r²SCAN+rVV10 predicts that thiophene adsorbed on 4H-SiC(0001), with one OH on each top Si atom (coverage 1.02 per nm², intact) (remark: an idealized termination) has a substrate deformation energy E_def,sub of 0.02 eV, an adsorbate preparation energy of 0.00 eV, an interaction energy of the deformed adsorbate and surface of -0.44 eV and an E_ads,nl (nonlocal dispersion part of the adsorption energy) of -0.28 eV. r²SCAN on HSE06 geometries predicts that Al on C's site in C [Fd-3m] (charge +1, spin 1, about C3v symmetry, nucleus: C with 3 C at 1.49 to 1.50 Å and 1 Al at 1.81 Å, with the most spin, mean of 3 alike) (remark: probably depends on the cell's size; in a test radical the isotropic part was over 25% off the all-electron value) has an A_iso(¹³C) of 14.5 MHz and a dipolar ¹³C hyperfine coupling constant T (A∥ = a_iso + 2T) of 12.1 MHz. DD-r²SCAN gives the Zn–W complex (ZnGa–WIn) in InGaZnO4 [P2/m, no. 10] (with its cations ordered, in its lowest form at each charge) (remark: not checked against measurements) a (2+/1+) defect level above the top of the valence band of 2.73 eV, a shift per unit pressure of the (+2/+1) defect level measured from the valence band edge, ET − EV of -31 meV/GPa and a pressure derivative of the (+2/+1) level depth below the conduction-band minimum of 54 meV/GPa. r²SCAN+rVV10 gives TaCl5 adsorbed on a full inhibitor layer of aniline (bound by aniline → C6H6N* + ½ H2; 2.0 per nm²) on clean (110) facet of W (1.48 nm² cell) (remark: not checked against measurements; the inhibitors move aside, over an unknown barrier) an adsorption energy of the intact molecule, negative when bound of -2.72 eV.